At the DFT (PBEsol) level, CCr2Sc2Si2 [C2/m, No. 12] (at 12 GPa) shows a density of states within about 0.2 eV of the Fermi level of 0.359 states/eV per atom.

According to r2SCAN meta-GGA, Ag2Cu5 [I4/mmm, No. 139] (started as I4/mmm) has a density of states within about 0.2 eV of the Fermi level of 0.283 states/eV per atom.

According to r2SCAN meta-GGA, HgPb2Te4Zn [P2/m, No. 10] (at 1.5 GPa) has a density of states within about 0.2 eV of the Fermi level of 0.231 states/eV per atom.

At the DFT-LDA level, IrCu3Al4 [P4/mmm] shows a density of states within about 0.2 eV of the Fermi level of 0.339 states/eV per atom.